DFT results

Pb (Im-3m) by WC (remark: doubtful: it includes the strain energy of another functional's geometry) → structural energy difference ΔE relative to the fcc phase 46.37 meV/atom
2H-silver, hexagonal close-packed starting structure by EAM (force field) → structural energy difference ΔE relative to the fcc phase 0.33 meV/atom